Computed values

[rev-vdW-DF2] hydroxylated α-Al2O3(1-102), with 4.1 terminal OH and 4.1 bridging OH per nm², ordered monolayer of the aminosilane C22H49NSi (O-H* + R-SiMe2(NMe2) → O-SiMe2R* + HNMe2, R = octadecyl), 2.74 molecules per nm², 2 per cell (remark: this kind of calculation missed its lab check; such changes were mostly too negative): work function shift ΔΦ on coating (vacuum-level step, excluding band bending) = 0.15 eV
[rev-vdW-DF2] bare rutile GeO2(110), ordered monolayer of the carboxylic acid C5H10O2 (R-COOH → RCOO* + H*, R = butyl, H* on a surface anion), 4.2 molecules per nm², 3 per cell (remark: this kind of calculation missed its lab check; sensitive to the slab's thickness; such changes were mostly too negative; protons moved, so the layer isn't quite the equation's product): work function shift ΔΦ on coating (vacuum-level step, excluding band bending) = -2.53 eV
[BEEF-vdW on rev-vdW-DF2 geometries] clean MgO(100) surface, ordered monolayer of the thiol C6H6S (R-SH → RS* + H*, R = phenyl, H* on a surface anion), 3.25 × 10¹⁴ molecules/cm², 2 per cell (remark: this kind of calculation missed its lab check; such changes were mostly too negative; protons moved, so the layer isn't quite the equation's product): work function shift ΔΦ on coating (vacuum-level step, excluding band bending) = 0.61 eV
[r²SCAN+rVV10 on rev-vdW-DF2 geometries] clean Ir(111) single-crystal surface, ordered monolayer of the sulfonic acid C4H10O3S (R-SO3H → RSO3* + ½ H2, R = butyl), 3.93 × 10¹⁴ molecules/cm², 1 per cell (remark: this kind of calculation missed its lab check; such changes were mostly too negative): WF shift vs. uncoated substrate = -0.46 eV
[optB88-vdW on rev-vdW-DF2 geometries] clean Al(111) single-crystal surface, ordered monolayer of the carboxylic acid C7H6O2 (R-COOH → RCOO* + ½ H2, R = phenyl), 3.63 × 10¹⁴ molecules/cm², 1 per cell (remark: this kind of calculation missed its lab check; such changes were mostly too negative; noisy by about 0.05 eV; a thicker slab binds a little more weakly): WF shift vs. uncoated substrate = -1.57 eV
[rev-vdW-DF2] clean Ag(111) single-crystal surface, ordered monolayer of the phosphonic acid C11H23O3P (R-PO(OH)2 → RPO3H* + ½ H2, R = undec-10-enyl), 3.97 × 10¹⁴ molecules/cm², 2 per cell (remark: this kind of calculation missed its lab check; such changes were mostly too negative): WF shift vs. uncoated substrate = -0.24 eV
[optB88-vdW on rev-vdW-DF2 geometries] clean W(110) single-crystal surface, ordered monolayer of the thiol C18H38S (R-SH → RS* + ½ H2, R = octadecyl), 4.72 × 10¹⁴ molecules/cm², 1 per cell (remark: this kind of calculation missed its lab check; such changes were mostly too negative; noisy by about 0.05 eV): WF shift vs. uncoated substrate = -2.12 eV
[optB88-vdW on rev-vdW-DF2 geometries] clean NiAl(110) surface, ordered monolayer of the carboxylic acid C12H24O3 (R-COOH → RCOO* + ½ H2, R = 11-hydroxyundecyl), 3.46 × 10¹⁴ molecules/cm², 2 per cell (remark: this kind of calculation missed its lab check; such changes were mostly too negative; noisy by about 0.05 eV): WF shift vs. uncoated substrate = -1.73 eV